- beta-BiAgSe₂: r2SCAN meta-GGA mean energy of the longitudinal polar phonons 17 meV
- LaWN3 in R3c: r2SCAN meta-GGA mean energy of the longitudinal polar phonons 71 meV